melt-quenched amorphous zirconium hafnium tantalum oxide (Hf/(Zr+Hf+Ta) = 0.14, Ta/(Zr+Hf+Ta) = 0.1) was studied in r2SCAN+rVV10 (remark: a learned potential made the glass), where its harmonic heat capacity (500 K) equals 0.468 J/(g K) and its harmonic heat capacity (600 K) equals 0.484 J/(g K).
melt-quenched amorphous Si–C–O (64 at.% Si, 29 at.% C and 7 at.% O, density 2.610 g/cm³) was studied in r2SCAN+rVV10 (remark: a learned potential made the glass), where its harmonic heat capacity (100 K) equals 0.222 J/(g K), its harmonic heat capacity (150 K) equals 0.394 J/(g K), its harmonic heat capacity (200 K) equals 0.539 J/(g K), its harmonic heat capacity (250 K) equals 0.654 J/(g K), its harmonic heat capacity (300 K) equals 0.743 J/(g K) and its harmonic heat capacity (400 K) equals 0.864 J/(g K).
Within r2SCAN meta-GGA, a-Fe–Cr–B (68 at.% Fe, 9 at.% Cr and 23 at.% B) (remark: a learned potential made the glass) is found to have a harmonic heat capacity (500 K) of 0.516 J/(g K) and a harmonic heat capacity (600 K) of 0.526 J/(g K).
amorphous Sn13Se87 was studied in r2SCAN+rVV10 (remark: a learned potential made the glass), where its harmonic heat capacity (500 K) equals 0.292 J/(g K) and its harmonic heat capacity (600 K) equals 0.293 J/(g K).